pristine (100) surface of TiN, tricarbonyl(trimethylenemethane)ruthenium adsorbed on a full inhibitor layer of diethyl sulfide (bound by Et2S → C2H5S* + C2H5*; 2.2 per nm²), less one molecule per cell,, 1.78 nm² cell | transition-state theory on r2SCAN+rVV10 (remark: not checked against measurements; with estimated vibrations) | Arrhenius activation energy of molecular desorption (250 °C): 1.14 eV | log10 of the prefactor of molecular desorption in s⁻¹ (250 °C): 19.3 | log10 of the rate constant of molecular desorption in s⁻¹ (150 °C): 5.7 | log10 of the rate constant of molecular desorption in s⁻¹ (250 °C): 8.3 | log10 of the rate constant of molecular desorption in s⁻¹ (350 °C): 10.1
a-HfO$_{2}$ (F coverage: 6.7 nm⁻²), reaction [C6H6N]H* + Ru(EtCp)2 → [C6H6N]Ru(EtCp)* + EtCpH (Ru(EtCp)2 = bis(ethylcyclopentadienyl)ruthenium) at a full inhibitor layer of aniline (bound by aniline → aniline*; 3.3 per nm²), 1.19 nm² cell | HSE06-D3(BJ)//r2SCAN+rVV10 (remark: not checked against measurements; a spectator ligand has slipped on or left its metal; one patch of a glass that a learned potential made; the slab has a lower form) | reaction energy (from the separated reactants to the adsorbed products): 3.24 eV
bare a-Al$_{2}$O$_{3}$, reaction SiMe3(NMe2) → SiC4H12N* + CH3* (SiMe3(NMe2) = (dimethylamino)trimethylsilane), 1.11 nm² cell, gas at 10 Pa | transition-state theory on optB88-vdW//r2SCAN+rVV10 (remark: r2SCAN+rVV10 missed its lab check on sticking probabilities; one patch of a glass that a learned potential made; the product can fall back, so it assumes a further step that takes 1 s) | log10 of the net rate per site in s⁻¹, ignoring competing reactions (150 °C): -0.3 | log10 of the net rate per site in s⁻¹, ignoring competing reactions (250 °C): 2.0 | log10 of the net rate per site in s⁻¹, ignoring competing reactions (350 °C): 3.0 | log10 of the net rate per site in s⁻¹, ignoring competing reactions (450 °C): 1.1
bare W(110), reaction TaCl5 → TaCl4* + Cl* at a full inhibitor layer of aniline (bound by aniline → C6H6N* + ½ H2; 2.7 per nm²), 1.48 nm² cell | r2SCAN+rVV10 (remark: not checked against measurements) | reaction energy (from the separated reactants to the adsorbed products): -1.36 eV
(2×1)-O/Mo(110) with 1/2 ML of O at 3-fold sites, reaction RuCp2 → C10H9Ru* + H* (by C-H scission, with the H going to the surface's O; RuCp2 = bis(cyclopentadienyl)ruthenium), 1.12 nm² cell | optB88-vdW//r2SCAN+rVV10 (remark: not checked against measurements) | reaction energy (from the separated reactants to the adsorbed products): -0.48 eV
bare Ru(0001), reaction Ru(tmm)(CO)3 → Ru(tmm)(CO)2* + CO* (Ru(tmm)(CO)3 = tricarbonyl(trimethylenemethane)ruthenium) at a full inhibitor layer of imidazole (bound by imidazole → C3H3N2* + ½ H2; 4.4 per nm²), less one molecule per cell,, 1.57 nm² cell, gas at 10 Pa | transition-state theory on optB88-vdW//r2SCAN+rVV10 (remark: not checked against measurements; from a constrained structure, not a true saddle; the inhibitors move aside, over an unknown barrier; the product can fall back, so it assumes a further step that takes 1 s; the top may be a constrained point on the way into the layer; with estimated vibrations) | log10 of the net rate per site in s⁻¹, ignoring competing reactions (150 °C): -9.2 | log10 of the net rate per site in s⁻¹, ignoring competing reactions (250 °C): -10.2 | log10 of the net rate per site in s⁻¹, ignoring competing reactions (350 °C): -10.8
SiOCH, modeled as methylated amorphous SiO$_{2}$ with 2.8 Si-CH$_{3}$ and 1.4 OH per nm², reaction [C7H17NO2Si]H* + Ru(EtCp)2 → [C7H17NO2Si]Ru(EtCp)* + EtCpH (Ru(EtCp)2 = bis(ethylcyclopentadienyl)ruthenium) at a full inhibitor layer of (3-aminopropyl)triethoxysilane (bound by APTES + H* → SiC7H18NO2* + C2H6O; 0.7 per nm²), 1.45 nm² cell | HSE06-D3(BJ)//r2SCAN+rVV10 (remark: not checked against measurements; an unconfirmed saddle; one patch of a glass that a learned potential made; the slab may have a lower form) | transition-state energy (relative to the separated reactants): 1.62 eV | activation barrier (from the adsorbed state): 2.54 eV
(0001) surface of wurtzite CoO bearing 5.7 bridging OH groups per square nanometre, representing cobalt native oxide, reaction HfCl4 → HfCl3* + Cl* at a full inhibitor layer of 3-hexyne (bound by hexyne + H* → C6H11*; 2.8 per nm²), less one molecule per cell,, 1.40 nm² cell, gas at 10 Pa | transition-state theory on rev-vdW-DF2//r2SCAN+rVV10 (remark: not checked against measurements; the product can fall back, so it assumes a further step that takes 1 s; this method nearly closes the oxide's gap; with estimated vibrations) | log10 of the net rate per site in s⁻¹, ignoring competing reactions (150 °C): 0.3 | log10 of the net rate per site in s⁻¹, ignoring competing reactions (250 °C): 0.4 | log10 of the net rate per site in s⁻¹, ignoring competing reactions (350 °C): 0.6
bare Cu(111), reaction [C6H5O]* + HfCl4 → Cl* + [C6H5O]HfCl3 at a full inhibitor layer of phenol (bound by phenol → C6H5O* + ½ H2; 4.7 per nm²), 1.48 nm² cell, gas at 10 Pa | transition-state theory on r2SCAN+rVV10 (remark: not checked against measurements; a lower path may exist; from a constrained structure, not a true saddle; the top may be a constrained point on the way into the layer; with estimated vibrations) | Arrhenius activation energy of the reaction from the adsorbed state (250 °C): 0.94 eV | log10 of the prefactor of the reaction from the adsorbed state in s⁻¹ (250 °C): 13.1 | log10 of the rate constant of the reaction from the adsorbed state in s⁻¹ (250 °C): 4.0 | log10 of the reverse rate constant in s⁻¹ (250 °C): -3.2 | log10 of the reaction probability per collision (250 °C): -9.8